* gaseous Mo(PhEt), name: (ethylbenzene)molybdenum: binary-encounter-Bethe (BEB) theory on Hartree-Fock orbitals with an ωB97M-V threshold (remark: not checked against measurements; Hartree-Fock's electronic state may differ from DFT's) electron-impact TICS at 8 eV 1.98 Å², electron-impact TICS at 10 eV 3.82 Å², electron-impact TICS at 12 eV 5.79 Å², electron-impact TICS at 15 eV 8.93 Å², electron-impact TICS at 20 eV 14.4 Å², electron-impact TICS at 30 eV 21.7 Å²
* an isolated pair of neutral Ga and Xe atoms, lowest electronic state found, head-on collision, by centre-of-mass energy: scalar-relativistic Hartree-Fock (remark: not checked against measurements) turning-point distance for a collision energy of 1000 eV 0.658 Å, turning-point distance for a collision energy of 3000 eV 0.4659 Å
* amorphous Ta2O5 with 4.7 OH per nm², reaction MoOF4 → MoOF3* + F*, 1.27 nm² cell: rev-vdW-DF2//r²SCAN+rVV10 (remark: r2SCAN+rVV10 missed its lab check on barriers; includes a surface proton's move; one patch of a glass that a learned potential made; the slab has a lower form) transition-state energy relative to the adsorbed state 0.65 eV
* outward diffusion of H at the Ru/Si-terminated CsCl-type RuSi(110) surface, initial state: most stable subsurface site down to 2.15 Å, final state: most stable surface site, 1.4 H atoms nm⁻²: rev-vdW-DF2 (remark: not checked against measurements) overall activation barrier E$_{a}$ (not ZPE-corrected) 0.07 eV, ZPE correction to the activation energy -0.04 eV, ν$_{0}$(300 °C) 1e+13 s⁻¹
* Pt(MeCp)(CH3)3 adsorbed on Si-terminated PtSi(011) (axes b < a < c): r²SCAN+rVV10//rev-vdW-DF2 (remark: the same calculation in rev-vdW-DF2 missed its lab check) adsorption energy E$_{ads}$ (negative = bound) -1.26 eV, E$_{f}$ [reference phases: Pt(s), CH$_{4}$(g), H$_{2}$(g)] 9.53 eV
* CO2 adsorbed on Ru(10-15): detailed balance with unit sticking on optB88-vdW//rev-vdW-DF2 (remark: the same calculation in rev-vdW-DF2 missed its lab check on binding energies) log10 of the rate constant for desorption in s⁻¹ at 200 °C 4.4, log10 of the rate constant for desorption in s⁻¹ at 300 °C 6.5, log10 of the rate constant for desorption in s⁻¹ at 400 °C 7.9
* amorphous In-Ga-Zn-O (In:Ga:Zn = 2:1:1), O atom (bonded to 1 In, 1 Ga and 2 Zn; 2.67 Å from the defect) at an O vacancy holding one H (charge +1; as H on metal; the missing O was bonded to 2 In and 1 Ga; nearest metals In at 2.1 Å, In at 2.4 Å, Zn at 2.6 Å, Ga at 2.7 Å and Zn at 3.1 Å): r2SCAN meta-GGA (remark: not checked against measurements; a learned potential made the glass; without the cell's charged background, about 0.2 eV higher per unit of positive charge; with the core hole its sign may differ) initial-state chemical shift of the O 1s binding energy from its mean in the defect-free film 0.73 eV, initial-state chemical shift of the O 1s XPS binding energy from the same atom's defect-free value 0.17 eV
* slab model of the monoclinic ZrO$_{2}$ (011) surface (P21/c, free-standing, 8 cation layers), ε$_{∥}$ = -1.5% (biaxial), no surface passivation: r²SCAN+rVV10 (remark: not checked against measurements) effective coordination number in cation layer 1 from the surface, averaged over both faces 5.1, effective coordination number in cation layer 2 from the surface, averaged over both faces 6.1, effective coordination number in cation layer 3 from the surface, averaged over both faces 6.7, effective coordination number in cation layer 4 from the surface, averaged over both faces 6.7
* a-Al$_{2}$O$_{3}$ functionalized with OH at 7.2 groups/nm², surface O atom (bonded to H and 2 Al; donating an H bond to O; 2.5 Å below the adsorbate-free surface's top heavy atom) beside intact adsorbed GaCl3, θ = 0.90 nm⁻²: r²SCAN on r²SCAN+rVV10 geometries (remark: one small patch, and a learned potential made the glass; the surface is metastable, as it has a lower form; a bond of the surface opens) O Bader charge (ground state) -1.59 e, net Bader charge of the core-ionized oxygen atom, core-hole charge included -0.93 e
* amorphous In-Ga-Zn oxide (In:Ga:Zn = 2:1:3), In atom (bonded to 5 O at 2.05 to 2.35 Å) (the lower in coupling of 2 such), defect-free, quenched sample 2: r²SCAN with semicore states (remark: such values missed their lab check, which had only other elements; a learned potential made the glass; the sign means little, as η is near 1) C_Q (e²qQ/h) of ¹¹⁵In -326 MHz
* monoclinic (P21/c) HfO2 with Ca on 3.12% of the cation sites and compensating vacancies on 1.56% of the O sites, stress-free, one quasi-random Hf31CaO63 cell: DFT (PBEsol) (remark: not checked against measurements) one third of the trace of the optical dielectric tensor 4.88
* wurtzite GaN doped with 8.33% B on the cation sites, (0001) film, -3% biaxial strain, one Ga$_{44}$B$_{4}$N$_{48}$ SQS: r²SCAN+rVV10 (remark: not checked against measurements) stiffened longitudinal acoustic velocity along c 8.57 km/s
* surface reaction Mo(C$_{6}$H$_{6}$)(CO)_ads → Mo(C$_{6}$H$_{6}$)_ads + CO_ads on Mo(110) with an O precoverage of 8.0 × 10¹⁴ atoms/cm², A = 1.12 nm²: harmonic transition-state theory on r²SCAN+rVV10//rev-vdW-DF2 (remark: the same calculation in rev-vdW-DF2 missed its lab check on clean surfaces' barriers; the barrier may be too high, as the path starts above the reactants' lowest state; the layer rearranges into a higher form than its reference, and a lower one may exist) log₁₀(k_−1/s⁻¹), reverse step, per site with θ = 1 for each reacting adsorbate, T = 300 °C 6.3
* isolated neutral Ru–Ru diatomic system, lowest electronic state found, head-on collision, vs. center-of-mass energy: scalar-relativistic PBE0 (remark: not checked against measurements) turning-point distance for a collision energy of 1 eV 1.680 Å, turning-point distance for a collision energy of 3 eV 1.616 Å, turning-point distance for a collision energy of 10 eV 1.491 Å, turning-point distance for a collision energy of 30 eV 1.330 Å, turning-point distance for a collision energy of 100 eV 1.116 Å, turning-point distance for a collision energy of 300 eV 0.907 Å
* gaseous HfEtCl⁺, doublet, rearranged, cation of: chloro(ethyl)hafnium: ωB97X-D3(BJ) E$_{ZPE}$ 1.742 eV
* amorphous Ga$_{2}$O$_{3}$, O atom (bonded to 3 Ga at 1.84 to 1.98 Å), defect-free, melt-quenched sample 4: LAK on r²SCAN geometries (remark: such values missed their lab check; a learned potential made the glass) NQCC C_Q for ¹⁷O 6.25 MHz